Task: estimate the r²SCAN result for Y2Cr3Si4 (P21/c).
Answer: calculated band gap 0.00 eV

Task: estimate the r²SCAN result for orthorhombic Co5 Cu1 Zr6 (Immm, no. 71).
Answer: E_f -0.27 eV atom⁻¹

Q: What does r²SCAN give for RhPd2Pt2 (R-3m)?
A: The real part of the dielectric constant at a wavelength of 633 nm is -21 and the imaginary relative permittivity (2nk) at 633 nm is 23.

Task: estimate the r²SCAN+rVV10 result for δ-CsSnI3.
Answer: electric field gradient (EFG) V_zz at cesium nuclei 3.78 ×10²¹ V/m², Cs quadrupolar asymmetry parameter η_Q 0.60, abs(C_Q) for Cs 0.314 MHz, highest pure quadrupole resonance frequency of cesium 0.065 MHz, electric field gradient (EFG) V_zz at tin nuclei -4.88 ×10²¹ V/m² and Sn quadrupolar asymmetry parameter η_Q 0.34

Task: estimate the r²SCAN result for tetragonal Ag4 In3 La2 Mg1 (P-4m2, no. 115) (remark: metallic, and in good metals electrons carry most of the heat).
Answer: K/μ 4.79, v_l 3.40 km s⁻¹, shear wave velocity 1.38 km s⁻¹, v_m 1.56 km s⁻¹, Debye characteristic temperature 160 K and κ_min 0.41 W m⁻¹ K⁻¹

Q: What does r²SCAN give for MgTiF6 (Fm-3m)?
A: The band gap pressure coefficient is 29.7 meV/GPa, the calculated band-gap deformation potential dE_g/d ln V is -2.55 eV, the calculated hydrostatic deformation potential of the lowest direct gap (dE/d ln V) is -2.55 eV and the bulk modulus of elasticity is 85.9 GPa.

Task: estimate the r²SCAN shifted to the HSE06 gap result for orthorhombic Ba1 S4 Sc2 (Pnma, no. 62).
Answer: refractive index along the a axis at 589 nm 2.62, refractive index n along [010] at λ = 589 nm 2.73 and refractive index along the c axis at 589 nm 2.69

Q: What does r²SCAN+rVV10 give for orthorhombic Bi2 Ga1 In3 (Pmc2_1, no. 26)?
A: The electron occupation of the 6s subshell per bismuth atom is 1.8, the DOS-weighted average of E − E_F over occupied Bi 6s states is -10.63 eV, the electron occupation of the 6p subshell per bismuth atom is 3.1 and the DOS-weighted average of E − E_F over occupied Bi 6p states is -2.85 eV.

Task: estimate the r²SCAN+rVV10 shifted to the HSE06 gap result for orthorhombic Ag1 P1 Se2 (P2_12_12_1, no. 19).
Answer: refractive index along the a axis at 589 nm 3.03, refractive index n along [010] at λ = 589 nm 3.12 and refractive index along the c axis at 589 nm 3.53

Q: What does r²SCAN shifted to the HSE06 gap give for cubic Ga1 Mo4 S4 Te4 (F-43m, no. 216)?
A: The 589 nm absorption coefficient due to k-conserving transitions is 4.3 per μm and the η_max of an ideal 0.5 μm thick solar cell (direct transitions only) is 19.7 %.

Q: What does r²SCAN+rVV10 give for orthorhombic Cs1 Cu1 S2 Se1 Zr1 (Cmcm, no. 63)?
A: The average volume of cesium atoms by Bader partitioning is 35.4 Å3, the average volume of copper atoms by Bader partitioning is 13.1 Å3, the average volume of zirconium atoms by Bader partitioning is 12.8 Å3, the average volume of selenium atoms by Bader partitioning is 28.2 Å3 and the average volume of sulfur atoms by Bader partitioning is 29.9 Å3.

Q: What does HSE give for Cu2CdSiSeS3 (Cm)?
A: The calculated smallest direct band-gap energy E_g,dir is 2.09 eV and the calculated E_g (with SOC) is 2.09 eV.

Q: What does r²SCAN give for monoclinic Mo1 Pd1 Pt4 (C2/m, no. 12)?
A: The ε_2^inter(0.5 eV) is 138, the ε_2^inter(0.75 eV) is 79, the ε_2^inter(1 eV) is 64, the ε_2^inter(1.25 eV) is 55, the ε_2^inter(1.5 eV) is 50 and the ε_2^inter(2 eV) is 43.

Task: estimate the r²SCAN+rVV10 result for orthorhombic In1 Rb1 Te3 Yb1 (Cmcm, no. 63).
Answer: electric field gradient (EFG) V_zz at rubidium nuclei 0.87 ×10²¹ V/m², Rb quadrupolar asymmetry parameter η_Q 0.45, abs(C_Q) for Rb 2.82 MHz, highest pure quadrupole resonance frequency of rubidium 1.46 MHz, electric field gradient (EFG) V_zz at indium nuclei -7.96 ×10²¹ V/m² and In quadrupolar asymmetry parameter η_Q 0.81

Task: estimate the r²SCAN result for Sc3Fe7Ga2 (R-3m).
Answer: density of states at the Fermi energy 0.57 per eV per atom

Task: estimate the r²SCAN+U result for Ag3Cr(PO4)2 (C2/m).
Answer: mean combined spin moment of each Cr atom and the polarization it induces 3 Bohr magnetons

Q: What does r²SCAN give for orthorhombic Ag1 Ga5 (Cmmm, no. 65)?
A: The absorption cross section per unit volume of a small sphere in water from 400 to 700 nm is 3.4 μm²/μm³ and the absorption cross section per unit volume of a small sphere in water from 700 to 1350 nm is 0.97 μm²/μm³.

Q: What does r²SCAN give for orthorhombic C1 Pd1 Ti3 (Imma, no. 74)?
A: The position of the reflectivity dip is 540 nm and the reflectance at the dip is 44 %.

Task: estimate the r²SCAN result for rhombohedral Ba1 Cu1 Ir1 Ni1 (R3m, no. 160).
Answer: atomic volume 21.0 A^3/atom

Task: estimate the HSE result for monoclinic La1 O8 P2 Ti1 (C2, no. 5).
Answer: calculated smallest direct band-gap energy E_g,dir 3.43 eV

Task: estimate the r²SCAN result for orthorhombic La3 O7 Rh1 (Cmcm, no. 63).
Answer: atomic volume 14.4 A^3/atom

Task: estimate the r²SCAN+rVV10 shifted to the HSE06 gap result for monoclinic Ac1 Cs3 Se6 U2 (C2/m, no. 12).
Answer: refractive index n along [010] at λ = 589 nm 1.87, refractive index at 589 nm for light polarized at 8° to a 1.99 and refractive index at 589 nm nearly normal to the ab plane 2.24

Task: estimate the r²SCAN result for PuGeF6 (Fm-3m).
Answer: E_f -3.11 eV atom⁻¹

Task: estimate the r²SCAN+rVV10 result for monoclinic KCmGeS4 (P2_1, no. 4).
Answer: VBM-referenced center of mass of the occupied Ge 4s partial DOS -9.80 eV, electron occupation of the 4p subshell per germanium atom 2.2, electron occupation of the 3p subshell per sulfur atom 4.7 and VBM-referenced center of mass of the occupied S 3p partial DOS -1.83 eV